monoclinic HfO$_2$, Fe-for-Hf substitution (Fe$_{\mathrm{Hf}}$), charge -2, spin 2, about C1 symmetry, nucleus: O with 2 Hf at 1.99 to 2.01 Å and 1 Fe at 2.15 Å, 2.15 Å from the atom with the most spin / DFT-HSE06 / isotropic hyperfine interaction with the oxygen-17 nucleus: -9.02 MHz / anisotropic part b of the ¹⁷O hyperfine interaction (A∥ = a$_{iso}$ + 2b): -2.00 MHz / ¹⁷O quadrupolar coupling constant C$_Q$: -0.50 MHz / η$_Q$: 0.43 / net spin within the atom's Voronoi cell: 0.050 electrons / s-orbital spin population in the atom's PAW sphere: 0.004 electrons
α-quartz SiO$_2$ (space group No. 154), vanadium-for-Si substitution, charge -1, spin 1, about C2 symmetry, nucleus: O with 2 Si at 1.60 to 1.63 Å, 3.56 Å from the atom with the most spin, mean of 4 alike / r²SCAN on HSE06 geometries (remark: in a test radical the isotropic part was over 25% off the all-electron value) / isotropic hyperfine interaction with the oxygen-17 nucleus: -0.37 MHz / anisotropic part b of the ¹⁷O hyperfine interaction (A∥ = a$_{iso}$ + 2b): -0.21 MHz